formula  space group  functional  remark  net moment [μB/atom]
intermetallic MgCu₂Ga  P6₃/mmc  r2SCAN  -  0.00
ruthenium osmium silicide Ru₃OsSi₄  R3̄m  r2SCAN  -  0.00
Gd8Sc8W7TeO48  P1  r2SCAN  the magnetic order is undecided  0.00
Ta₄O₇F₅  C2/m  r2SCAN  -  0.00
Ga₆Mg₁₆BaK₈F₄₈  Fm3̄m  r2SCAN  -  0.00
scandium zinc aluminum germanide Sc₃ZnAl₇Ge  P1̄  r2SCAN  -  0.00
intermetallic CaAl₃  P6₃/mmc  r2SCAN  -  0.00
indium sulfide In₃S₄  Cm  r2SCAN  -  0.00